DFT results

Zirconium on the titanium site (next to 8 Ti and 4 Zn) in Ti₄AuZn [P4/mmm, no. 123] (1 in 16) was studied in r²SCAN+SOC, where its mean density of states in a window of roughly ±0.4 eV centred on E_F equals 0.683 states/eV per atom.

AgCuGa2Se4 [I-4] was studied in B3LYP, where its calculated energy gap equals 1.36 eV.

Within PBEsol+DMFT, tungsten on the titanium site in anti-CdI2-type Ti₂O (1 in 18) is found to have a highest long-lived on-site d-electron moment in the paramagnetic (PM) phase of 0.100 Bohr magnetons and a largest instantaneous d-shell moment m_inst of 1.577 Bohr magnetons.

Within DFT (r2SCAN), the (100) surface of Hg₃Zn₂Te₅ [C2, no. 5] (15.0 Å film) is found to have a calculated min. direct gap of 1.196 eV.

Within hybrid DFT (HSE06), a neutral S-on-Se antisite in Sn2SSe [R3m] (28-atom cell, from the pure elements) (remark: doubtful: it includes the strain energy of another functional's geometry) is found to have a formation enthalpy of 0.12 eV.

Within DFT (r2SCAN), K2InTiCl6 [R-3] is found to have a highest Γ-point phonon frequency of the simulation cell of 278.5 cm^-1 and a maximum atom-resolved spin moment of 0.879 Bohr magnetons.

The (100) surface of Ga₅Al₇ [C2/m, no. 12] (6.6 Å film) was studied in hybrid DFT (HSE06) (remark: doubtful), where its mean density of states in a window of roughly ±0.2 eV centred on E_F equals 0.289 states/eV per atom.

Within DFT (r2SCAN), a neutral vacancy on the hafnium sublattice in HfFe₂Ge [Fm-3m, no. 225] (32-atom cell) (remark: doubtful: the run may have ended in a false, metastable or unconverged electronic or spin state) is found to have an average outward displacement of the defect's nearest neighbors of -0.408 Å and a largest host-atom relaxation distance of 0.408 Å.

Gallium on the zinc site (next to 12 Zn) in VZn₇ [Fm-3m, no. 225] (1 in 28) was studied in DFT (LDA) (remark: doubtful: it includes the strain energy of another functional's geometry), where its energy of substitution equals 0.48 eV.

Within DFT (r2SCAN), Ti₇Al [Fm-3m, no. 225] is found to have a mean density of states in a window of roughly ±0.4 eV centred on E_F of 1.378 states/eV per atom.

Within hybrid DFT (HSE06), the (10-10) surface of MgPb₂Se₃ [P-3m1, no. 164] (7.2 Å film) is found to have a nearest-neighbor distance averaged over all atoms of 2.680 Å, a slab thickness between the outermost nuclei of 7.455 Å and a minimum nearest-neighbour distance of 2.441 Å.

Ru2NiCu [P4/mmm] was studied in DFT-PBEsol, where its lowest ω_opt(Γ) (< 0 if imaginary) equals 120.8 cm^-1.